Q: What does rev-vdW-DF2//r2SCAN+rVV10 give for the etch step (*O)3SiF + HF(g) → (*O)2SiF2 + *OH (HF breaking the Si-O back bond) on α-cristobalite SiO2(101) with a single-silanol density of 4.9 × 10^14 cm⁻² (in-plane supercell area: 1.63 nm2) (remark: not checked against measurements)?
A: The E_ads of the reactant prior to reaction (more negative = stronger binding) is -0.62 eV, the ΔE from the separated reactants to the product is 0.24 eV and the ΔE (separated reactants → product, best site) is -0.35 eV.

Q: What does r2SCAN+rVV10 give for the reaction BH3(g) → BH2* + H* (dissociative adsorption) at the two atoms of one dimer (bare Si and bare Si) on clean Si(001)-(2×1) surface with one C substituted just below the reaction site (2.36 nm² simulation cell) (remark: not checked against measurements)?
A: The adsorption energy before reaction, E(adsorbed) − E(separated) is -2.33 eV and the ΔE_rxn from the separated reactants to the product is -2.28 eV.

Task: estimate the ωB97M-V//r2SCAN+rVV10 result for the etch step (*Si)3SiF + H2O(g) → (*Si)2SiF(OH) + *SiH (H2O breaking the Si-Si back bond) on Si(111), with one H on each top Si atom (1.15 nm² cell) (remark: not checked against measurements).
Answer: E_ads of the reactant prior to reaction (more negative = stronger binding) -0.21 eV and ΔE from the separated reactants to the product -0.31 eV

Task: estimate the HSE06-D3(BJ)//r2SCAN+rVV10 result for the reaction SiH3CH3(g) → SiH2CH3* + H* (dissociative adsorption; SiH2CH3 goes to the Si atom and H to the Ge atom) at the two atoms of one dimer (bare Si and bare Ge) on Si0.5Ge0.5 (001) 2x1, clean, fully strained to Si, in-plane strain −2.0% (2.36 nm² simulation cell) (remark: not checked against measurements; one random arrangement of the alloy).
Answer: adsorption energy before reaction, E(adsorbed) − E(separated) -0.63 eV and ΔE_rxn from the separated reactants to the product -2.04 eV

Q: What does r2SCAN+rVV10 give for the etch step HF(g) → F (on 1 Ti) + H (on 1 O) (HF splitting its H-F bond, starting over Ti and O) on bare anatase TiO2 (101) slab (in-plane supercell area: 1.16 nm2) (remark: not checked against measurements)?
A: The E_ads of the reactant prior to reaction (more negative = stronger binding) is -0.70 eV and the ΔE from the separated reactants to the product is -1.23 eV.

Task: estimate the r2SCAN+rVV10 result for the reaction N-H* + SiHCl3 → N-SiCl3* + H2 (first ligand exchange) on β-Si3N4(0001) with respective NH2 and NH surface densities of 6.0 and 6.0 nm⁻² (computational cell spanning 1.50 nm^2) (remark: not checked against measurements).
Answer: E(pre-reaction complex) − E(surface) − E(gas-phase reactant) -0.65 eV, energy of reaction ΔE_r (reactants and products both separated) -1.12 eV, energy change on going from infinitely separated reactants to surface-bound products, before any desorb -1.18 eV and desorption energy of the gas-phase product 0.07 eV